DFT results

## amorphous form of InGaZnO₄, O atom (bonded to 3 In and 1 Zn; 3.63 Å from the defect) at interstitial H (charge -1; as H on metal; nearest metals Zn at 1.6 Å, Ga at 1.9 Å, Zn at 2.7 Å, Zn at 3.0 Å and Zn at 3.6 Å)
LAK on r2SCAN geometries results
remark: such values missed their lab check; a learned potential made the glass; usually not the lowest form at this charge
quadrupole coupling C_Q of ¹⁷O: 1.87 MHz